DFT results

DFT-PBEsol gives TaNiSb (space group P63/mmc) (remark: without LO-TO splitting) an ω_max(Γ) of 214 cm⁻¹.

PET-MAD-S 1.6 (machine-learned potential) gives aluminium orthovanadate (space group Fd-3m) (remark: without LO-TO splitting) an ω_max(Γ) of 983 cm⁻¹.

PET-MAD-S 1.6 (machine-learned potential) predicts that Nb2TaIr (space group P42/mmc) has a c44 of 63.04 GPa, a VRH Poisson's ratio of 0.312, a polycrystalline longitudinal sound velocity of 4.545 km/s, a transverse elastic wave velocity in the polycrystal of 2.374 km/s and an elastic Debye temperature θ_D of 307.6 K.

DFT-r2SCAN predicts that SrCa2S3 (space group P-3m1) has an electron effective mass of 0.42 m_e.

rVV10 gives AlBN2 (space group Pm) (+2% axial strain along [100] at fixed cross-section) a minimum optical phonon frequency ω_min at the Γ point (imaginary modes negative) of 277.4 cm⁻¹.

HISS predicts that Co3Si (space group Pm-3m) (remark: without LO-TO splitting) has an ω_max(Γ) of 321 cm⁻¹.

PET-MAD-S 1.6 (machine-learned potential) gives InAl4PSb4 (space group I-4) a shear modulus (VRH average) of 29.20 GPa, an isotropic Young's modulus in the Voigt–Reuss–Hill (VRH) scheme of 74.22 GPa, a c11 of 86.13 GPa, a c12 of 34.52 GPa, a c13 of 40.95 GPa and a c33 of 80.90 GPa.

PET-MAD-S 1.6 (machine-learned potential) gives Zr2LiAu (space group P4/mmm) (remark: doubtful: it relaxed to a cell whose proportions differ from the given one's by over 8%) an incompressibility of 109 GPa.

HISS+SOC predicts that Pt2B (space group P63/mmc) (+0.75% equibiaxial strain in (0001)) has a volume per atom of 12.6 Å^3/atom.

DFT-r2SCAN predicts that RhPt (space group R-3m) has a minimum optical phonon frequency ω_min at the Γ point (imaginary modes negative) of 58.51 cm⁻¹.

DFT-r2SCAN predicts that GaAl2N3 (space group P4/nmm) has a volume per atom of 8.6 Å^3/atom.

DFT (LDA) gives caesium aluminium hydride (space group F-43m) a heat of formation of -0.28 eV per atom. In the lab, CsAlH4 (phase not stated) shows a formation enthalpy of -164.8 kJ/mol (single crystal).

DFT-HSE06 gives ZrMnPt (space group P4/nmm) (remark: not the ground state) a volume per atom of 18.2 Å^3/atom.

optB88-vdW gives TaNb2HfN4 (space group Pmm2) a volume per atom of 11.3 Å^3/atom.

DFT-r2SCAN predicts that Na3MoO3F3 (space group R3) (remark: without LO-TO splitting) has an ω_max(Γ) of 919 cm⁻¹.

DFT-HSE06 gives W5TiN6 (space group P3m1) a heat of formation of -0.19 eV per atom.

DFT-HSE06 gives Ta4GaC2P (space group P-6m2) a minimum optical phonon frequency ω_min at the Γ point (imaginary modes negative) of 82.15 cm⁻¹.

HSE12s predicts that HfMnAu4 (space group P4/mmm) has a minimum optical phonon frequency ω_min at the Γ point (imaginary modes negative) of 61.93 cm⁻¹.

EAM (force field) gives Ag8CuNi (space group Cmmm) (+3% equibiaxial strain in (001)) a total energy per atom referenced to zero strain of 6.972 meV atom⁻¹ and an average in-plane stress (tensile positive) of 2.082 GPa.

AK13 predicts that ordered W0.25Mo0.75Se2 (space group P-6m2) (+1.5% axial strain along [11-20] at fixed cross-section) has a theoretical E_g (direct) of 1.162 eV.

DFT-PBEsol gives CsRbNa2Se2 (space group P4mm) an incompressibility of 20 GPa.

optB86b-vdW gives Zn6Ag2B (space group Fm-3m) a theoretical band gap of 0.00 eV.

MACE-MPA-0 (machine-learned potential) gives K3Ta2BiO9 (space group P-3m1) a c44 of 110.5 GPa, a VRH Poisson's ratio of 0.226, a polycrystalline longitudinal sound velocity of 6.343 km/s, a transverse elastic wave velocity in the polycrystal of 3.775 km/s and an elastic Debye temperature θ_D of 518.2 K.

r2SCAN+D3(BJ) gives Ti3S2O4 (space group C2/m) a D_calc of 3.300 g/cm³, an average nearest-neighbor distance of 2.059 angstrom, a unit-cell parameter a of 5.404 angstrom, a lattice parameter b of 9.286 angstrom, a cell length c of 5.547 angstrom and a conventional unit-cell parameter β of 100.8 degrees.